Calculated properties

La2Al4O9 (Pbam) by DFT (r2SCAN) => total magnetic moment per atom 0.00 Bohr magnetons per atom
Mo4Co3 (P6/mmm) by DFT (r2SCAN) => formation enthalpy 0.12 eV/atom
In3P3Se4S8 (C2) by HSE06+D3 => formation enthalpy -0.41 eV/atom
HfZr2O6 (Pca21) by hybrid DFT (HSE06) => calculated Eg 5.54 eV